[B1WC] Ba2AgAuO4 [C2/m, No. 12] (remark: doubtful: the cell and its end members may not have kept one structure): alloy formation enthalpy from the C2/m parent compounds BaAuO2 and BaAgO2 = 54.67 meV atom⁻¹